Calculated properties

orthorhombic ZrAgZnSn (space group Pmmm, no. 47), Ge incorporated on the Sn sublattice, on 1 of 8 sublattice sites
functional: PET-MAD-S 1.6 (machine-learned potential)
ΔE_sub: -0.2 eV

orthorhombic TaIr (0 0 1) (space group Pmma, no. 51), 14.4 Å thin film
functional: vdW-DF-cx
remark: doubtful: it includes the strain energy of another functional's geometry
surface formation energy: 3.1 J m⁻²

HfCu2Al (space group P63/mmc), neutral Cu interstitial, 32-atom cell
functional: HSE06
DOS within ~0.4 eV of EF: 0.259 states/eV per atom

trigonal Zn3S2Te (11-20) (space group P3m1, no. 156), 5.9 Å thin film
functional: r2SCAN
conduction band minimum below the vacuum level: 3.5 eV

ordered MoSe1.5Te0.5, neutral Se antisite on the Te site in a sheet, supercell size: 36 atoms, reference: pure elements
functional: PBEsol
formation energy E_f: -0.7 eV

powellite (CaMoO4)
functional: HSE06
length of lattice vector a: 5.240 Å
unit cell dimension c: 11.46 Å
expt.: a = 5.226, c = 11.43 Å (scheelite, 298 K, X-ray diffraction)

NbSn (space group Cmcm)
functional: PET-OMat-S (machine-learned potential)
cell volume per atom: 21 Å3/atom

cubic SrSiO3 (space group Pm-3m, no. 221), Ni incorporated on the Si sublattice, on 1 of 8 sublattice sites
functional: r2SCAN
length of lattice vector a: 3.701 Å
average distance from the dopant site to its 6 nearest neighbors: 2.014 Å
relative change in volume per atom: 3.578 %